Computed values

With HISS, we obtain for WRu<sub>12</sub> (space group Im-3) a density of states within about 0.4 eV of the Fermi level of 0.835 states/eV per atom.
With DFT-PBEsol, we obtain for Co2Ni8Zn (space group C2/m) a density of states within about 0.4 eV of the Fermi level of 1.198 states/eV per atom, a spin polarisation near the Fermi level of -59.81 % and a largest spin moment on one atom of 1.746 μB.
With DFT-PBEsol, we obtain for Sc<sub>3</sub>SeTe<sub>2</sub> (space group C2/m) a density of states within about 0.4 eV of the Fermi level of 0.641 states/eV per atom.
With DFT-HSE06, we obtain for neutral silicon on the rhodium site in Ti<sub>2</sub>RhSi<sub>2</sub> (space group P4/mbm) (30 atoms per supercell) a density of states within about 0.4 eV of the Fermi level of 0.434 states/eV per atom.